Computed values

r2SCAN run on RuSiSr in P4/nmm finished: wavelength of the reflectance dip = 620 nm, reflectivity at the bottom of the spectral dip = 30 %
r2SCAN run on Cs2CdF5 in P4/mmm finished: wavelength of the reflectance dip = 660 nm, reflectivity at the bottom of the spectral dip = 5 %
r2SCAN run on Pt5Sc4Zr in P4/mmm finished: wavelength of the reflectance dip = 430 nm, reflectivity at the bottom of the spectral dip = 14 %
r2SCAN run on H2LaRh in P4/mmm finished: wavelength of the reflectance dip = 400 nm, reflectivity at the bottom of the spectral dip = 37 %
r2SCAN run on SrAgGe2 in Pnma finished: wavelength of the reflectance dip = 570 nm, reflectivity at the bottom of the spectral dip = 40 %
r2SCAN run on As2BaLaPt2 in P-3m1 finished: wavelength of the reflectance dip = 470 nm, reflectivity at the bottom of the spectral dip = 27 %
r2SCAN run on Ba2Ga5Ge3 in Ibam finished: wavelength of the reflectance dip = 650 nm, reflectivity at the bottom of the spectral dip = 51 %
r2SCAN run on La2Pd4Sb3Sc in P-4m2 finished: wavelength of the reflectance dip = 540 nm, reflectivity at the bottom of the spectral dip = 42 %